Calculated properties

| Formula | Symmetry | Case | Functional | Remark | Highest Γ-point phonon frequency [cm⁻¹] |
|---|---|---|---|---|---|
| SnGeSSe | Pmmn | at 1.5 GPa | PBEsol | without LO-TO splitting | 186 |
| lanthanum scandium sulfide LaSc₃S₄ | Pm3̄m | +1.5% biaxial strain in the (001) plane | PBEsol | without LO-TO splitting | 391 |
| tetragonal scheelite lutetium orthoniobate | - | - | r2SCAN | without LO-TO splitting | 799 |
| rubidium indium gallium sulfide Rb₂InGaS₄ | P2/m | - | PBEsol | without LO-TO splitting | 296 |